Calculated properties

monoclinic C10H18N8S2 (No. 15)
functional: r2SCAN+rVV10
minimum C–H interatomic distance: 1.09 Å
dNN(N–N): 1.29 Å
minimum C–N interatomic distance: 1.33 Å
minimum C–S interatomic distance: 1.72 Å

monoclinic Hf2 K2 Mg1 Te6 (No. 12)
functional: r2SCAN+rVV10
minimum Hf–Te interatomic distance: 2.89 Å
minimum Mg–Te interatomic distance: 2.96 Å
minimum K–Te interatomic distance: 3.46 Å

SrCoGa4 (Pmma)
functional: r2SCAN
minimum Co–Ga interatomic distance: 2.28 Å
minimum Sr–Co interatomic distance: 3.15 Å

orthorhombic Sr1 Y8 (No. 69)
functional: r2SCAN
dNN(Y–Y): 3.46 Å
minimum Sr–Y interatomic distance: 3.70 Å